Crystal	System	Method	Remark	⁶⁷Zn NQCC (C_Q) [MHz]
amorphous InGaZnO4 quenched at 270 K/ps	Zn atom (bonded to 4 O; to 5 O without the defect; 3.91 Å from the defect) at an O vacancy (charge 0; the missing O was bonded to 1 In, 1 Ga and 2 Zn; nearest metals Zn at 1.8 Å, Ga at 1.9 Å, In at 2.0 Å, Zn at 2.5 Å and Zn at 3.7 Å)	HSE06 on r²SCAN geometries	such values missed their lab check; a learned potential made the glass	28.0